Formula  Space group  Case  Functional  Remark  Result
Pd3PtGe4  Pm, No. 6  -  DFT-PBEsol  -  density 10.50 g/cm³; mean distance to the nearest neighbour 2.484 Å; lattice constant a 5.720 Å; lattice constant b 3.610 Å; lattice constant c 6.167 Å; β of the conventional cell 90.03 °
Co3Ni4Cu  P3m1, No. 156  Pd dopant on a Ni site (site 4 of 4), 6.25% Pd doping  DFT-PBEsol  -  density of states within about 0.4 eV of the Fermi level 1.128 states/eV per atom; spin polarisation near the Fermi level -67.04 %; net spin moment of the cell 30.29 μB; largest spin moment on one atom 1.710 μB
GaAlNP  P3m1  (11-20) surface, 3.5 Å film  HSEsol  -  calculated smallest direct gap 3.404 eV
AuAg2  P-3m1, No. 164  (10-11)-oriented surface, slab thickness = 4.8 Å  DFT-PBE  -  work function 4.87 eV
KCaCO3F  P-6m2, No. 187  (11-20)-oriented surface, slab thickness = 7.7 Å  vdW-DF-cx  -  ionization potential 5.66 eV
HfSe2  -  sheet  revPBE  -  calculated band gap 0.59 eV
NaHgAs  P4/nmm, No. 129  -  DFT-r2SCAN  -  density of states within about 0.4 eV of the Fermi level 0.121 states/eV per atom
Hf2Au  I4/mmm, No. 139  (001)-oriented surface, slab thickness = 11.7 Å  DFT (LDA)  -  density of states within about 0.2 eV of the Fermi level 1.464 states/eV per atom
MgZnO2  Pmc21  -  rigid-ion Morse (force field)  -  volume 11.8 Å³/atom
Ta2O5  Cmmm, No. 65  Ti dopant on a Ta site, site fraction 1/8  MACE-MPA-0 (machine-learned potential)  -  substitution energy 1.10 eV
Bi3SbS2Te4  -  sheet  HSEsol  -  calculated band gap 1.24 eV
Si5PC2  P1, No. 1  intermediate pair  DFT-PBE  -  shortest distance between the two P atoms 3.317 Å
B4N3P  R-3m, No. 166  sheet, layer count 2  DFT (LDA)  -  cleavage energy 0.20 J/m2
TiNbGe2Si2  F222, No. 22  (110)-oriented surface, slab thickness = 8.5 Å  DFT-PBEsol  -  surface energy 2.31 J/m2
corundum (Al2O3)  -  (0001)-oriented surface, slab thickness = 10.8 Å  DFT-PBE  -  ionization potential 6.57 eV
MoFe  Cmme  (010) surface, 8.3 Å film  DFT-PBE  -  magnetic moment 1.16 μB/atom
GaAl5As6  P3m1, No. 156  neutral missing Ga atom, 48 atoms per supercell, pure elements as reference  DFT-PBE  doubtful  formation energy 3.35 eV
In2TeSe  P6_3mc, No. 186  Pb dopant on an In site (next to 1 In and 3 Te), site fraction 1/16  r²SCAN+D3(BJ)  -  substitution energy 1.18 eV
LaYO3  P3m1, No. 156  Pb dopant on an Y site, site fraction 1/6  DFT-PBEsol  -  lattice constant a 3.798 Å; lattice constant c 5.913 Å; mean distance from the doped site to its 4 nearest neighbours 2.281 Å; change in volume per atom 0.998 %
BiBr3  C2/m, No. 12  -  PBE+D3(BJ)  -  mean spacing of the layers 6.415 Å
LaScTa2O8  Cm  -  MACE-MPA-0 (machine-learned potential)  -  highest zone-centre vibration of the computed cell 876.1 cm⁻¹
LiBSiO4  I-4, No. 82  neutral missing Si atom, 35 atoms per supercell, pure elements as reference  PW91  doubtful: it includes the strain energy of another functional's geometry  formation energy 13.83 eV
NbWSi4  Cmmm, No. 65  neutral missing Nb atom, 36 atoms per supercell, pure elements as reference  optB88-vdW  doubtful: it includes the strain energy of another functional's geometry  formation energy 3.33 eV
TiTaRu2  Pmma, No. 51  (100)-oriented surface, slab thickness = 8.9 Å  DFT-PBE  -  calculated band gap 0.00 eV